Formula & Method & avg. Fermi velocity v$_F$ [10⁵ m/s] \\
\hline
simple cubic As & MS2 & 16.40 \\